DFT results

According to r2SCAN+rVV10, CaBi$_2$ (No. 63) has an elastic shear modulus of 19.7 GPa, a Young's modulus E of 51.3 GPa, a Poisson ratio (ν) of 0.30, a theoretical density of 8.30 g/cm^3, a bulk modulus of 41.5 GPa and a universal elastic anisotropy index of 0.69.
At the r2SCAN+U level, NaMn7O12 (Im-3) shows an elastic shear modulus of 84.1 GPa, a Young's modulus E of 221 GPa, a Poisson ratio (ν) of 0.32, a theoretical density of 5.07 g/cm^3, a bulk modulus of 201 GPa and a universal elastic anisotropy index of 0.07.
According to r2SCAN+U, MgFeInO$_4$ (No. 74) has an elastic shear modulus of 74.6 GPa, a Young's modulus E of 195 GPa, a Poisson ratio (ν) of 0.31, a theoretical density of 5.32 g/cm^3, a bulk modulus of 168 GPa and a universal elastic anisotropy index of 0.15.
At the r2SCAN+U level, Ca$_2$MnVO$_7$ (No. 8) shows an elastic shear modulus of 30.6 GPa, a Young's modulus E of 81.3 GPa, a Poisson ratio (ν) of 0.33, a theoretical density of 3.10 g/cm^3, a bulk modulus of 77.5 GPa and a universal elastic anisotropy index of 1.6.
According to r²SCAN, Sc5CSe4 (I4/m) has an elastic shear modulus of 54.2 GPa, a Young's modulus E of 132 GPa, a Poisson ratio (ν) of 0.22, a theoretical density of 4.81 g/cm^3, a bulk modulus of 78.3 GPa and a universal elastic anisotropy index of 0.22.
At the r2SCAN+U level, MnSiO$_3$ garnet shows an elastic shear modulus of 73.9 GPa, a Young's modulus E of 193 GPa, a Poisson ratio (ν) of 0.31, a theoretical density of 4.31 g/cm^3, a bulk modulus of 167 GPa and a universal elastic anisotropy index of 0.16. Experiment gives it a density of 4.32 g/cm³ (tetragonal garnet). Experiment gives MnSiO3 (clinopyroxene P21/c) a bulk modulus of 102 GPa.
According to r2SCAN+rVV10, ZnIn$_2$Te$_3$Se (No. 1) has an elastic shear modulus of 17.9 GPa, a Young's modulus E of 45.3 GPa, a Poisson ratio (ν) of 0.27, a theoretical density of 5.65 g/cm^3, a bulk modulus of 32.4 GPa and a universal elastic anisotropy index of 1.1.
According to r²SCAN, TlCuHfSe$_3$ (No. 63) has an elastic shear modulus of 24.0 GPa, a Young's modulus E of 60.4 GPa, a Poisson ratio (ν) of 0.26, a theoretical density of 7.91 g/cm^3, a bulk modulus of 39.0 GPa and a universal elastic anisotropy index of 1.6.